Compound & System & Method & Remark & Result \\
\hline
gaseous FeBr(CO)2 & name: bromodicarbonyliron & PBE0-D3(BJ)//ωB97X-D3(BJ) & not checked against measurements; a ground state's spin is unsure & ionization energy without geometry relaxation 8.25 eV; adiabatic ionisation potential (AIP) 7.86 eV; vertical electron affinity EA_v 1.63 eV; adiabatic electron affinity (AEA) 2.10 eV \\
Mo(110) (clean surface) & reaction MoCl5 → MoCl4* + Cl* at a full inhibitor layer of butylphosphonic acid (bound by BuPO3H2 → PC4H10O3* + ½ H2; 5.9 per nm²), 1.54 nm² periodic slab model & rev-vdW-DF2//r2SCAN+rVV10 & not checked against measurements; from a constrained structure, not a true saddle & transition-state level, with the zero of energy at the separated reactants 6.64 eV \\